r²SCAN gives the 11 non-hydroxyl O atoms (those within 4 Å of the defect) at interstitial H (charge -1; as a hydroxyl; nearest metals Ga at 2.4 Å, Ga at 2.6 Å, Zn at 2.6 Å, Zn at 2.8 Å and Zn at 3.0 Å) in a-Ga-Zn-O (cation ratio Ga:Zn = 1:2) (remark: not checked against measurements; a learned potential made the glass; metals trap two of the electrons, and in HSE06 such forms are almost never as stable as charge +1; without the cell's charged background, about 0.2 eV higher per unit of positive charge) a mean O 1s ΔBE (initial state, same atoms, defective minus defect-free) of -0.01 eV. r2SCAN+rVV10 predicts that the reaction Cu(py)* + pyridine(g) → Cu(py)2* (py = pyridine) at a top Cu atom (originally bonded to 3 Cl) on CuCl (110) surface (surface unit cell of 1.60 nm²) (remark: not checked against measurements; the whole slab distorted, so it may not be the real surface) has a reaction energy of ligand uptake of -1.00 eV. LAK ΔSCF on r2SCAN geometries gives an In atom (with a share of the trapped electrons; neighbours O at 2.22, 2.23 and 2.26 Å; nearest metal Zn at 2.87 Å; 4.03 Å from the defect) at an O vacancy holding one H (charge -1; as H on metal; the missing O was bonded to 4 Zn; nearest metals Zn at 1.7 Å, Zn at 1.8 Å, Zn at 2.3 Å, Zn at 3.2 Å and Zn at 3.4 Å) in a-In-Zn-O (cation ratio In:Zn = 1:2) (remark: not checked against measurements; a learned potential made the glass; it may ionize in a larger cell; metals trap two of the electrons, and in HSE06 such forms are almost never as stable as charge +1; includes a lasting rearrangement of the glass; without the cell's charged background, about 0.2 eV higher per unit of positive charge) an In 3d XPS binding energy shift vs. the mean over In atoms in the defect-free film of -0.27 eV. r²SCAN predicts that an O atom (bonded to 1 In and 2 Ga; 3.96 Å from the defect) at an O vacancy holding two H (charge +2; as one H on metal and a hydroxyl; the missing O was bonded to 1 In and 2 Ga; nearest metals Ga at 1.8 Å, Ga at 1.9 Å, In at 2.3 Å, Ga at 3.1 Å and Ga at 3.3 Å) in a-In-Ga-O (cation ratio In:Ga = 1:5) (remark: not checked against measurements; a learned potential made the glass; without the cell's charged background, about 0.2 eV higher per unit of positive charge; with the core hole its sign may differ) has an O 1s XPS binding energy shift (initial-state approximation) referenced to the mean of all O sites in the defect-free film of -0.21 eV and an initial-state O 1s core-level binding energy shift relative to the same atom in the defect-free structure of 0.15 eV.